LDA run on NaBC in P63/mmc, hexagonal, -1.5% biaxial strain parallel to (0001) finished: volume = 8.8 Å³/atom
PBEsol+D3 run on Cl3F in Cmc21, orthorhombic, at p = 2 GPa finished: volume = 19.2 Å³/atom
PET-OMAD-S (machine-learned potential) run on CuRu2 in P63/mmc, hexagonal finished: volume = 13.0 Å³/atom
SCAN+rVV10 run on Hg2SnGeAs4 in I-4 finished: volume = 26.3 Å³/atom
PBEsol run on HfV3Si2C6 in P3m1 finished: volume = 11.6 Å³/atom
vdW-DF3-opt1 run on AuPSeS in P1 finished: volume = 22.3 Å³/atom
r2SCAN run on ordered AlP0.25As0.25Sb0.5 in R3m, rhombohedral finished: volume = 25.4 Å³/atom
r2SCAN run on ZrScP2 in P4/mmm, tetragonal finished: volume = 18.6 Å³/atom
LDA run on AlGaSc in P-6m2, hexagonal finished: volume = 16.9 Å³/atom
PET-MAD-S 1.6+D3(BJ) (machine-learned potential) run on AsSeCl in P3m1, trigonal finished: volume = 23.7 Å³/atom
MACE-MPA-0 (machine-learned potential) run on LiFeSn2O6 in R3 (remark: not the ground state) finished: volume = 11.6 Å³/atom
HSE06 run on SnGe2 in Imm2, orthorhombic finished: volume = 26.7 Å³/atom